Simulation summary

| Crystal | Symmetry | System | Functional | Remark | Result | observed |
|---|---|---|---|---|---|---|
| K2LaRuO6 | Fm-3m | - | PET-OMAD-S (machine-learned potential) | - | G_H 22.52 GPa; VRH Young's modulus 63.13 GPa; c11 204.2 GPa; c12 58.50 GPa; c44 7.36 GPa; ν_VRH 0.402 | - |
| ordered Ga0.5In0.5P0.5Sb0.5 | #24 | - | DFT-HSE06 | - | theoretical band gap E_g 0.56 eV | - |
| BaCaF4 | Cmcm | - | PET-MAD-S 1.6 (machine-learned potential) | - | V/N 18.6 A^3/atom | - |
| KTaO3 (potassium metatantalate) | #221 | uniaxially strained by +2.4% along [001] | DFT-PBEsol | without LO-TO splitting | highest Γ-point phonon frequency 529 cm^-1 | unstrained KTaO3 (cubic perovskite, Pm-3m): highest zone-centre phonon 838 cm⁻¹ (232 K, infrared reflectance) |
| SiSe2 (silicon(IV) selenide) | #20 | - | DFT-PBEsol | - | theoretical direct band gap 1.890 eV | - |
| ordered Ba0.5Sr0.5Mg2AuAg | #38 | - | MACE-MPA-0 (machine-learned potential) | - | B_0 37 GPa | - |
| Mg2BeHgZn2Te4S2 | P1 | - | DFT-r2SCAN | - | total (electronic + ionic) dielectric constant 10.6 | - |
| Ga3BP4 | #115 | ε_biax = +0.75% in the (001) plane | rSCAN | - | V/N 18.1 A^3/atom | - |
| ordered CuIn0.5Ga0.5SeTe | #5 | ε_biax = -1.5% in the (001) plane | DFT-r2SCAN | - | distance from selenium to the furthest atom in its first coordination sphere 2.637 Å; out-of-plane strain normal to (001) 1.169 % | - |
| MnFe2Co | #139 | - | MACE-MPA-0 (machine-learned potential) | - | G_H 72.46 GPa; VRH Young's modulus 177.2 GPa; c11 150.6 GPa; c12 100.4 GPa; c13 72.96 GPa; c33 166.0 GPa | - |
| InHf2Ti | #123 | - | DFT (LDA) | - | V/N 19.5 A^3/atom | - |
| LiCl (lithium chloride) | #194 | - | DFT-r2SCAN | - | total (electronic + ionic) dielectric constant 20.7 | LiCl (Fm-3m): static permittivity 11.95 |